Compound, Space group, System, Method, Remark, Result
rhombohedral CuSrBaO₂Br, R3m, "K substitutional on Ba, 1 in every 4 substituted", PBE, doubtful, net spin magnetisation per cell 1.001 Bohr magnetons
tetragonal K₅Te₃, I4/m, "neutral K vacancy (6-fold site), cell size N_atoms = 32", PBE, -, net spin magnetisation per cell 1 Bohr magnetons; highest spin magnetic moment among all atomic sites 0.165 Bohr magnetons
monoclinic ordered Ge₁.₅Si₁.₅N₄, Pm, "C substitutional on N (site 6 of 8), 1 in every 16 substituted", LDA, -, net spin magnetisation per cell 1 Bohr magnetons; highest spin magnetic moment among all atomic sites 0.695 Bohr magnetons
AlCl3, R-3c, "neutral Al interstitial, 32-atom cell", PBEsol, doubtful, net spin magnetisation per cell 0.407 Bohr magnetons; highest spin magnetic moment among all atomic sites 0.046 Bohr magnetons
cubic PtYSb, F4̄3m, "vanadium substitutional on Y, dopant: V, 12.5%", PBE, "doubtful: the moment doesn't fit the electron count, so bands are partly filled on this k-mesh", net spin magnetisation per cell 0.662 Bohr magnetons; highest spin magnetic moment among all atomic sites 0.511 Bohr magnetons
tetragonal Ni₅Cu₃, I4/mmm, "Mn substitutional on Cu (next to 4 Cu and 8 Ni), dopant: Mn, 8.33%", PBE, -, net spin magnetisation per cell 11.41 Bohr magnetons; highest spin magnetic moment among all atomic sites 3.297 Bohr magnetons
InGa5P2As4, P3m1, "Ge substituting for Ga (site 5 of 5), 1 in 15", PBE+D3, doubtful, net spin magnetisation per cell 0.359 Bohr magnetons; highest spin magnetic moment among all atomic sites 0.053 Bohr magnetons
monoclinic Al₃YO₆, C2/m, "neutral Al vacancy (6-fold site), cell size N_atoms = 30", mBJ, -, net spin magnetisation per cell 3 Bohr magnetons; highest spin magnetic moment among all atomic sites 0.584 Bohr magnetons
stannite ZnCu₂GeS₄, -, "neutral Ge vacancy, cell size N_atoms = 32", BLYP+D3(BJ), -, net spin magnetisation per cell 0.046 Bohr magnetons; highest spin magnetic moment among all atomic sites 0.003 Bohr magnetons
trigonal AlGa₄InN₆, P3m1, "Fe substitutional on Ga (site 2 of 4), dopant: Fe, 25%", PBE+U, "doubtful: the moment doesn't fit the electron count, so bands are partly filled on this k-mesh", net spin magnetisation per cell 4.803 Bohr magnetons; highest spin magnetic moment among all atomic sites 3.661 Bohr magnetons
In4N3P, P-43m, "neutral P interstitial, 32-atom cell", r2SCAN, doubtful, net spin magnetisation per cell 0.417 Bohr magnetons; highest spin magnetic moment among all atomic sites 0.026 Bohr magnetons
trigonal Mo₄S₄Se₃Te, P3m1, "neutral Mo vacancy (site 3 of 4), cell size N_atoms = 36", PBE+D3(BJ), doubtful, net spin magnetisation per cell 0.231 Bohr magnetons; highest spin magnetic moment among all atomic sites 0.072 Bohr magnetons
orthorhombic AlGa₂N₃, Immm, "Ti substitutional on Ga, 1 in every 10 substituted", PBE, "doubtful: the moment doesn't fit the electron count, so bands are partly filled on this k-mesh", net spin magnetisation per cell 0.682 Bohr magnetons; highest spin magnetic moment among all atomic sites 0.490 Bohr magnetons
monoclinic In₂GeSiO₇, Cm, "N substitutional on O (site 4 of 5), 1 in every 21 substituted", PBEsol, -, net spin magnetisation per cell 1 Bohr magnetons; highest spin magnetic moment among all atomic sites 0.562 Bohr magnetons
MgZn3O4, P-43m, "neutral Mg vacancy, 32-atom cell", PBE, -, net spin magnetisation per cell 2 Bohr magnetons; highest spin magnetic moment among all atomic sites 0.240 Bohr magnetons
tetragonal SnHf₂SiO₈, I4̄m2, "neutral Hf vacancy (4-fold site), cell size N_atoms = 24", PBE, -, net spin magnetisation per cell 4 Bohr magnetons; highest spin magnetic moment among all atomic sites 0.441 Bohr magnetons
monoclinic Ga₃In₄As₇, Cm, "neutral In vacancy (site 2 of 4), cell size N_atoms = 42", r²SCAN+rVV10, doubtful, net spin magnetisation per cell 0.911 Bohr magnetons
cubic ZrBaO₃, Pm3̄m, "neutral Zr vacancy, cell size N_atoms = 40", r2SCAN, "doubtful: the moment doesn't fit the electron count, so bands are partly filled on this k-mesh", net spin magnetisation per cell 3.331 Bohr magnetons; highest spin magnetic moment among all atomic sites 0.444 Bohr magnetons
orthorhombic Ba₂OI₂, Ibam, "Te substitutional on I, dopant: Te, 12.5%", PBE, -, net spin magnetisation per cell 0.998 Bohr magnetons; highest spin magnetic moment among all atomic sites 0.353 Bohr magnetons
filled skutterudite Fe₄LaSb₁₂, -, "Ru substitutional on Fe, dopant: Ru, 25%", MS2, -, net spin magnetisation per cell 0.987 Bohr magnetons; highest spin magnetic moment among all atomic sites 0.531 Bohr magnetons
tetragonal MnS, I4̄m2, "Bi substitutional on Mn, 1 in every 16 substituted", PBE, -, net spin magnetisation per cell 4 Bohr magnetons; highest spin magnetic moment among all atomic sites 3.840 Bohr magnetons
rhombohedral CrCuS₂, R3m, "Co substitutional on Cr, +3% equibiaxial strain parallel to (0001), Co doping level 25%", PBEsol, "doubtful: the moment doesn't fit the electron count, so bands are partly filled on this k-mesh", net spin magnetisation per cell 8.533 Bohr magnetons; highest spin magnetic moment among all atomic sites 2.769 Bohr magnetons
trigonal GaCu₂AlO₄, P3̄m1, "Hg substitutional on Ga, 1 in every 4 substituted", revPBE+D3(BJ), -, net spin magnetisation per cell 0.957 Bohr magnetons; highest spin magnetic moment among all atomic sites 0.111 Bohr magnetons
hexagonal TiBaO₃, -, "neutral native Ti interstitial, cell size N_atoms = 30", PBE, "doubtful: the moment doesn't fit the electron count, so bands are partly filled on this k-mesh", net spin magnetisation per cell 1.383 Bohr magnetons; highest spin magnetic moment among all atomic sites 0.955 Bohr magnetons